Computed values

According to HSE06, Lu2AuCuGe2 in P3m1 (remark: doubtful: it includes the strain energy of another functional's geometry) has a formation energy of -0.77 eV/atom.

At the rev-vdW-DF2 level, titanium tin platinum selenide (TiSnPtSe6) in P3m1, No. 156 shows a formation energy of -0.58 eV/atom.

According to rSCAN, NbSe3S8 in C2 (remark: doubtful: it includes the strain energy of another functional's geometry) has a formation energy of -0.02 eV/atom.

According to r2SCAN, rock-salt BaSe in Fm-3m has a formation energy of -2.39 eV/atom. Experimentally, BaSe (Fm-3m) has a formation enthalpy of -89 kcal/mol (298.15 K).

At the SOGGA level, intermetallic Rh2Au3 in I4/mmm, No. 139 shows a formation energy of 0.19 eV/atom.

At the PBEsol level, potassium indium germanide (KInGe) in P-6m2, No. 187 shows a formation energy of -0.13 eV/atom.

At the PET-OMAD-S (machine-learned potential) level, hafnium zirconium gallium nitride (Hf5ZrGa3N3) in Cm, No. 8 shows a formation energy of -1.22 eV/atom.

According to MACE-MPA-0 (machine-learned potential), LiLa2CuO2S2 in P-4m2, No. 115 has a formation energy of -2.35 eV/atom.

According to HSE06+D3(BJ), CuYTe2 in R3m has a formation energy of -0.76 eV/atom.

At the LDA level, Mo2GeSi3 in P4/mmm shows a formation energy of -0.48 eV/atom.

At the HSE06 level, Mn2GaC MAX phase in P63/mmc shows a formation energy of 0.14 eV/atom.

At the RPA@r2SCAN level, intermetallic Ba2AuBi in Fm-3m, No. 225 shows a formation energy of -1.01 eV/atom.

At the LDA level, Hf2NbCN2 in I4/mmm, No. 139 (remark: doubtful: it includes the strain energy of another functional's geometry) shows a formation energy of -1.66 eV/atom.

At the PET-MAD-S 1.6 (machine-learned potential) level, strontium silver gallium germanide (SrAg2GaGe) in Imm2, No. 44 shows a formation energy of -0.35 eV/atom.

According to PET-OMAD-S (machine-learned potential), intermetallic LaPtPb3 in I4mm, No. 107 has a formation energy of -0.32 eV/atom.

According to PBEsol, intermetallic Ni2CuIn in P4/mmm, No. 123 has a formation energy of -0.08 eV/atom.